Calculated properties

Ag2 S1 Te1 Tl2 [No. 11] was studied in r²SCAN+rVV10, where its net magnetic moment μ equals 0.0 μB/atom. Within rev-vdW-DF2, Sb3Te2 [R-3m] is found to have a net magnetic moment μ of 0.0 μB/atom. Ag2BeSiO4 [C2221] was studied in r2SCAN, where its net magnetic moment μ equals 0.0 μB/atom. Ca1 O2 Zn1 [No. 156] was studied in r2SCAN, where its net magnetic moment μ equals 0.0 μB/atom. Within r2SCAN, Al2 Mg1 O10 Ti3 [No. 8] is found to have a net magnetic moment μ of 0.0 μB/atom. Cu2 Ta1 Te4 Tl1 [No. 40] was studied in r²SCAN+rVV10, where its net magnetic moment μ equals 0.0 μB/atom. Within r2SCAN, TlAl3Te5 [P21] is found to have a net magnetic moment μ of 0.0 μB/atom. Hf1 N2 [No. 205] was studied in r2SCAN, where its net magnetic moment μ equals 0.0 μB/atom.